Crystal & Space group & System & Theory & Remark & Result \\
\hline
Ba3SrGe2O6 & P-3m1 & - & HSE & - & computed band gap 3.1 eV \\
Ta2Si3 & #12 & - & GGA-PBEsol & - & formation energy per atom -0.4 eV per atom \\
Freon 13 & #36 & under 3 GPa pressure & rVV10 & - & conduction-band effective mass 1.64 m₀ \\
Al5In3Sb7As & #160 & - & PET-MAD-S 1.6+D3(BJ) (machine-learned potential) & - & formation energy per atom -0.2 eV per atom \\
AgPt2Mg4 & #166 & - & HSE & - & density of states N(E) averaged over approximately EF ± 0.2 eV 0.279 states/eV per atom \\
AlGaMn4N2 & #187 & - & r²SCAN & doubtful & formation energy per atom -0.4 eV per atom \\
InCr6P & #200 & cell parameters taken from Cr6AlP & r²SCAN & - & bulk modulus B0 305 GPa \\
yttrium oxide iodide & #166 & ε_biax = -2.4% in the (0001) plane & LDA & - & directionally averaged hole effective mass (harmonic mean) 0.595 m₀ \\
SnPd2Ag3 & #5 & under 2.5 GPa pressure & GGA-PBEsol & - & density of states N(E) averaged over approximately EF ± 0.2 eV 0.340 states/eV per atom \\
Pt2Sc3Mg & #123 & - & PET-OMat-S (machine-learned potential) & without LO-TO splitting & ω_max(Γ) 287 1/cm \\
WNbTaHfSi2 & #8 & - & r2SCAN+rVV10 & - & density of states N(E) averaged over approximately EF ± 0.4 eV 0.585 states/eV per atom \\
NiPt3Te8 & #166 & - & LDA & - & computed band gap 0.0 eV \\
Pd8Mo & #139 & ε_biax = -1.5% in the (001) plane & HSE & - & mean atomic volume 15 Å³/atom \\
Ag2Te2Se & #12 & ε_biax = -4.5% in the (001) plane & r²SCAN & - & computed band gap 0.0 eV \\
Al4NiPtAgCu & #47 & - & PBEsol+DMFT & - & largest long-lived d-shell local moment in the paramagnetic state 0.018 μB; instantaneous d-shell moment (maximum over sites) 0.916 μB; mass enhancement m*/m 1.033 \\
ZrAs2O6F2 & #164 & - & r2SCAN+D3(BJ) & - & formation energy per atom -2.2 eV per atom \\